First-principles data

Task: estimate the DFT (r2SCAN) result for a single Cl atom inserted into amorphous TiSi (avg. across cells) (remark: not checked against measurements; a site's energy may be too low, if the glass itself settled; a most stable site has a host atom moved to another place, and a lower one may have been missed; one hop may have a higher saddle; a saddle's energy may be too low, if the glass itself settled; an unconverged hop may be higher; a learned potential made the glass).
Answer: zero-point shift in the diffusion activation energy -0.01 eV

Task: estimate the DFT (r2SCAN) result for an extra S atom in amorphous MoN (mean over cells) (remark: not checked against measurements; a most stable site has a host atom moved to another place, and a lower one may have been missed; an unconverged hop may be higher; leaves out a cell with no converged saddle; a learned potential made the glass).
Answer: zero-point shift in the diffusion activation energy 0.00 eV